In0.6875Ga0.3125As0.625P0.375/CdS on InP(110); HSE06 with spin–orbit coupling; hole barrier from the first layer into the second: 1.25 eV; calculated first layer's gap: 0.833 eV; calculated second layer's gap: 2.09 eV
(100)-oriented Cu3Li surface (I4/mmm); r²SCAN; surface energy: 1.29 J/m²
Zr3Ti/a-ZrO2 interface; r²SCAN (remark: a learned potential made the glass); work function of the parted electrode: 3.48 eV; unrelaxed work of separation: 4.30 J/m²
film of β′-NbRu(101) on L12 HfIr3(100); r2SCAN+rVV10; work of separation: 5.45 J/m²; shortest distance across: 2.46 Å; contact potential: -0.608 eV